First-principles data

At the SevenNet-l3i5 (machine-learned potential) level, the (0001) trigonal Co2Si3 surface [P-3m1, No. 164] (18.5 Å film) shows a γ_surf of 1.13 J m⁻².

According to DFT-r2SCAN, the (11-20) surface of V4C3 [R-3m] (4.3 Å film) has an electronic density of states near the Fermi level (within about 0.2 eV) of 0.624 states/eV per atom.

At the DFT-PBEsol level, the (010) monoclinic Ge3Se2Te surface [P21/m, No. 11] (6.1 Å film) shows a γ_surf of 0.43 J m⁻².

According to DFT (LDA), orthorhombic Sc4CSe3 [Cmmm, No. 65] has an electronic density of states near the Fermi level (within about 0.4 eV) of 0.353 states/eV per atom.